DFT results

Q: What does r²SCAN give for the Σ3 (111)[1-10] symmetric tilt CSL boundary in CsCl-type RhAl with Al substituted by Ta (segregation site: most compressed Al, boundary area per solute atom = 0.61 nm²) (remark: not checked against measurements)?
A: The E_seg vs. substitutional solute in bulk RhAl (E_seg < 0: segregation favored) is -0.43 eV.

Q: What does GGA-PBEsol give for Cl substituting for Rh at the coincidence interface of RhAl(110) with O-terminated α-quartz SiO2(0001) (one solute atom per 1.25 nm², matched at 10:6 surface cells, rotated by 0°, SiO2 strained by 0.9% and -1.1%) (remark: not checked against measurements; an idealized interface, with no sites tried inside the SiO2; the partner has distorted; the solute relaxes over 1 Å off that site)?
A: The E_seg at the most stable segregation site, relative to a substitutional site in bulk RhAl (negative if bound) is -5.69 eV.